First-principles data

According to LAK on r²SCAN geometries, a Zn atom (neighbours O at 1.97, 1.98 and 2.00 Å; H at 1.68 Å; nearest metal Ga at 3.12 Å; 1.68 Å from the defect) at an O vacancy holding one H (charge +1; as H on metal; the missing O was bonded to 1 Ga and 3 Zn; nearest metals Zn at 1.7 Å, Zn at 2.1 Å, Zn at 2.2 Å, Ga at 3.0 Å and Zn at 3.4 Å) in amorphous Ga-Zn-O with Ga:Zn = 1:5 (remark: such values missed their lab check; a learned potential made the glass) has a quadrupole coupling C_Q of ⁶⁷Zn of -3.9 MHz and a field-gradient asymmetry η of 0.65.

At the LAK on r²SCAN geometries level, a Zn atom (bonded to 4 O; 3.16 Å from the defect) at an O vacancy holding two H (charge +2; as one H on metal and a hydroxyl; the missing O was bonded to 2 Ga and 1 Zn; nearest metals Ga at 1.7 Å, Zn at 2.1 Å, Ga at 2.9 Å, Ga at 3.1 Å and Zn at 3.3 Å) in amorphous In-Ga-Zn oxide (In:Ga:Zn = 1:2:1) (remark: such values missed their lab check; a learned potential made the glass; includes a lasting rearrangement of the glass) shows a quadrupole coupling C_Q of ⁶⁷Zn of -28.6 MHz.

At the DFT (r2SCAN) level, a Zn atom (bonded to 3 O; 3.20 Å from the defect) at an O vacancy holding one H (charge -1; as H on metal; the missing O was bonded to 1 In and 3 Zn; nearest metals Zn at 1.9 Å, Zn at 2.1 Å, In at 2.3 Å, Zn at 2.4 Å and Zn at 2.8 Å) in amorphous In-Zn-O with In:Zn = 1:2 (remark: such values missed their lab check; a learned potential made the glass; it may ionize in a larger cell; metals trap two of the electrons, and in HSE06 such forms are almost never as stable as charge +1) shows a quadrupole coupling C_Q of ⁶⁷Zn of 51.8 MHz and a field-gradient asymmetry η of 0.06.

According to LAK on r²SCAN geometries, a Zn atom (bonded to 4 O; 3.27 Å from the defect) at interstitial H (charge -1; as a hydroxyl; nearest metals Zn at 2.6 Å, In at 2.6 Å, In at 2.9 Å, In at 2.9 Å and In at 3.0 Å) in amorphous indium gallium zinc oxide with an atomic ratio of In:Ga:Zn = 2:1:2 (remark: such values missed their lab check; a learned potential made the glass; it may ionize in a larger cell; metals trap two of the electrons, and in HSE06 such forms are almost never as stable as charge +1) has a quadrupole coupling C_Q of ⁶⁷Zn of -21.9 MHz.

According to r²SCAN with semicore states, a Zn atom (bonded to 4 O at 1.93 to 2.00 Å) in amorphous indium gallium zinc oxide with an atomic ratio of In:Ga:Zn = 1:3:6 (defect-free, quenched sample 8) (remark: such values missed their lab check; a learned potential made the glass) has a quadrupole coupling C_Q of ⁶⁷Zn of 13.1 MHz.

At the HSE06 on r²SCAN geometries level, a Zn atom (bonded to 5 O; 3.74 Å from the defect) at an O vacancy holding one H (charge -1; as H on metal; the missing O was bonded to 1 Ga and 3 Zn; nearest metals Zn at 1.7 Å, Ga at 1.9 Å, Zn at 1.9 Å, Zn at 2.0 Å and Zn at 3.5 Å) in amorphous Ga-Zn-O with Ga:Zn = 1:2 (remark: such values missed their lab check; a learned potential made the glass; it may ionize in a larger cell; metals trap two of the electrons, and in HSE06 such forms are almost never as stable as charge +1) shows a quadrupole coupling C_Q of ⁶⁷Zn of 32.7 MHz.

According to HSE06 on r²SCAN geometries, a Zn atom (bonded to 4 O; 3.41 Å from the defect) at an O vacancy holding two H (charge 0; as two H on metals; the missing O was bonded to 1 In and 3 Zn; nearest metals In at 2.0 Å, Zn at 2.1 Å, Zn at 2.1 Å, Zn at 2.3 Å and In at 3.3 Å) in amorphous In-Zn-O with In:Zn = 1:3 (remark: such values missed their lab check; a learned potential made the glass) has a quadrupole coupling C_Q of ⁶⁷Zn of 9.8 MHz.

According to r²SCAN with semicore states, a Zn atom (bonded to 4 O at 1.95 to 2.01 Å) (the higher in coupling of 2 such) in amorphous Ga-Zn oxide (Ga:Zn = 1:1) (defect-free, quenched sample 4) (remark: such values missed their lab check; a learned potential made the glass) has a quadrupole coupling C_Q of ⁶⁷Zn of 20.8 MHz.

At the DFT (r2SCAN) level, a Zn atom (bonded to 3 O and 1 H; to 4 O without the defect; 1.90 Å from the defect) at an O vacancy with one H 4.1 Å away (charge -1; as H on metal; the missing O was bonded to 2 Ga and 1 Zn; the metals nearest to the vacant site are Zn at 1.3 Å, Ga at 1.4 Å, Ga at 2.5 Å, Ga at 3.3 Å and Ga at 3.7 Å) in amorphous Ga-Zn-O with Ga:Zn = 2:1 (remark: such values missed their lab check; a learned potential made the glass; metals trap two of the electrons; includes a lasting rearrangement of the glass) shows a quadrupole coupling C_Q of ⁶⁷Zn of 37.4 MHz and a field-gradient asymmetry η of 0.20.

At the DFT (r2SCAN) level, a Zn atom (bonded to 5 O; 3.72 Å from the defect) at an O vacancy (charge 0; the missing O was bonded to 2 In and 1 Zn; nearest metals In at 1.8 Å, Zn at 2.0 Å, In at 2.1 Å, In at 3.5 Å and Ga at 3.5 Å) in amorphous indium gallium zinc oxide with an atomic ratio of In:Ga:Zn = 4:2:3 (remark: such values missed their lab check; a learned potential made the glass) shows a quadrupole coupling C_Q of ⁶⁷Zn of 21.2 MHz and a field-gradient asymmetry η of 0.23.

According to DFT (r2SCAN), a Zn atom (bonded to 4 O; 2.73 Å from the defect) at an O vacancy (charge +2; the missing O was bonded to 2 Ga and 1 Zn; nearest metals Ga at 1.4 Å, Zn at 2.2 Å, Ga at 2.5 Å, Zn at 2.7 Å and Zn at 2.8 Å) in amorphous indium gallium zinc oxide with an atomic ratio of In:Ga:Zn = 2:1:3 (remark: such values missed their lab check; a learned potential made the glass; includes a lasting rearrangement of the glass) has a quadrupole coupling C_Q of ⁶⁷Zn of -15.4 MHz and a field-gradient asymmetry η of 0.70.

According to LAK on r²SCAN geometries, a Zn atom (bonded to 4 O; to 5 O without the defect; 3.71 Å from the defect) at an O vacancy (charge +2; the missing O was bonded to 4 Zn; nearest metals Zn at 2.0 Å, Zn at 2.1 Å, Zn at 2.1 Å, Zn at 2.3 Å and Ga at 3.3 Å) in amorphous indium gallium zinc oxide with an atomic ratio of In:Ga:Zn = 5:1:6 (remark: such values missed their lab check; a learned potential made the glass; the sign means little, as η is near 1) has a quadrupole coupling C_Q of ⁶⁷Zn of 16.1 MHz.

According to LAK on r²SCAN geometries, a Zn atom (bonded to 4 O at 1.97 to 2.00 Å) in amorphous In-Zn oxide (In:Zn = 1:5) (defect-free, quenched sample 6) (remark: such values missed their lab check; a learned potential made the glass) has a quadrupole coupling C_Q of ⁶⁷Zn of 8.5 MHz.

According to LAK on r²SCAN geometries, a Zn atom (bonded to 4 O; 2.49 Å from the defect) at an O vacancy holding two H (charge 0; as two H on metals; the missing O was bonded to 1 In, 1 Ga and 2 Zn; nearest metals In at 2.1 Å, Zn at 2.1 Å, Zn at 2.1 Å, Ga at 2.5 Å and Zn at 3.4 Å) in amorphous In-Ga-Zn oxide (In:Ga:Zn = 1:1:2) (remark: such values missed their lab check; a learned potential made the glass) has a quadrupole coupling C_Q of ⁶⁷Zn of -16.8 MHz.

According to HSE06 on r²SCAN geometries, a Zn atom (neighbours O at 1.92, 1.92, 1.97 and 1.99 Å; nearest metal Ga at 3.10 Å; 3.15 Å from the defect) at interstitial H (charge +1; as a hydroxyl; nearest metals Ga at 2.3 Å, In at 2.8 Å, Ga at 3.0 Å, Zn at 3.1 Å and Ga at 3.2 Å) in amorphous indium gallium zinc oxide with an atomic ratio of In:Ga:Zn = 1:4:1 (remark: such values missed their lab check; a learned potential made the glass; includes a lasting rearrangement of the glass; the sign means little, as η is near 1) has a quadrupole coupling C_Q of ⁶⁷Zn of 13.0 MHz and a field-gradient asymmetry η of 0.97.

According to LAK on r²SCAN geometries, a Zn atom (bonded to 5 O; 3.53 Å from the defect) at interstitial H (charge -1; as a hydroxyl; nearest metals Ga at 2.5 Å, Ga at 2.5 Å, In at 2.6 Å, In at 2.7 Å and In at 2.8 Å) in amorphous In-Ga-Zn oxide (In:Ga:Zn = 4:1:1) (remark: such values missed their lab check; a learned potential made the glass; the structure isn't a minimum in HSE06; metals trap two of the electrons, and in HSE06 such forms are almost never as stable as charge +1) has a quadrupole coupling C_Q of ⁶⁷Zn of 22.5 MHz.

At the HSE06 on r²SCAN geometries level, a Zn atom (bonded to 4 O; 2.81 Å from the defect) at an O vacancy (charge +2; the missing O was bonded to 2 In and 2 Zn; nearest metals In at 2.1 Å, Zn at 2.4 Å, In at 2.6 Å, Zn at 2.8 Å and Zn at 2.8 Å) in amorphous indium gallium zinc oxide with an atomic ratio of In:Ga:Zn = 5:1:3 (remark: such values missed their lab check; a learned potential made the glass; includes a lasting rearrangement of the glass) shows a quadrupole coupling C_Q of ⁶⁷Zn of 15.9 MHz.

According to DFT (r2SCAN), a Zn atom (bonded to 5 O; to 4 O without the defect; 2.84 Å from the defect) at interstitial H (charge -1; as a hydroxyl; nearest metals Zn at 2.4 Å, In at 2.5 Å, Zn at 2.8 Å, Zn at 2.8 Å and Zn at 2.9 Å) in amorphous In-Zn-O with In:Zn = 2:1 (remark: such values missed their lab check; a learned potential made the glass; it may ionize in a larger cell; metals trap two of the electrons, and in HSE06 such forms are almost never as stable as charge +1; includes a lasting rearrangement of the glass) has a quadrupole coupling C_Q of ⁶⁷Zn of -9.6 MHz and a field-gradient asymmetry η of 0.66.

According to LAK on r²SCAN geometries, a Zn atom (bonded to 4 O at 1.94 to 2.04 Å) in amorphous indium gallium zinc oxide with an atomic ratio of In:Ga:Zn = 3:2:1 (defect-free, quenched sample 6) (remark: such values missed their lab check; a learned potential made the glass) has a quadrupole coupling C_Q of ⁶⁷Zn of -9.5 MHz.

At the r²SCAN with semicore states level, a Zn atom (bonded to 4 O at 1.93 to 2.06 Å) in amorphous In-Zn-O with In:Zn = 1:1 (defect-free, quenched sample 6) (remark: such values missed their lab check; a learned potential made the glass) shows a quadrupole coupling C_Q of ⁶⁷Zn of 17.6 MHz.

At the LAK on r²SCAN geometries level, a Zn atom (bonded to 4 O; 2.31 Å from the defect) at interstitial H (charge +1; as a hydroxyl; nearest metals Zn at 2.3 Å, Zn at 2.5 Å, Zn at 2.8 Å, Ga at 3.1 Å and Zn at 3.1 Å) in amorphous indium gallium zinc oxide with an atomic ratio of In:Ga:Zn = 3:1:2 (remark: such values missed their lab check; a learned potential made the glass) shows a quadrupole coupling C_Q of ⁶⁷Zn of 43.9 MHz.

According to HSE06 on r²SCAN geometries, a Zn atom (bonded to 4 O; 3.31 Å from the defect) at an O vacancy (charge 0; the missing O was bonded to 1 In and 2 Ga; nearest metals Ga at 1.8 Å, In at 1.8 Å, Ga at 2.8 Å, Ga at 3.3 Å and Zn at 3.3 Å) in amorphous indium gallium zinc oxide with an atomic ratio of In:Ga:Zn = 1:3:2 (remark: such values missed their lab check; a learned potential made the glass) has a quadrupole coupling C_Q of ⁶⁷Zn of 22.9 MHz.

According to DFT (r2SCAN), a Zn atom (bonded to 4 O; 2.48 Å from the defect) at interstitial H (charge -1; as a hydroxyl; nearest metals Ga at 2.3 Å, Zn at 2.4 Å, Zn at 2.5 Å, Zn at 2.6 Å and In at 2.6 Å) in amorphous phase of InGaZnO4 (3 K/ps quench) (remark: such values missed their lab check; a learned potential made the glass; it may ionize in a larger cell; metals trap two of the electrons, and in HSE06 such forms are almost never as stable as charge +1) has a quadrupole coupling C_Q of ⁶⁷Zn of -26.3 MHz and a field-gradient asymmetry η of 0.29.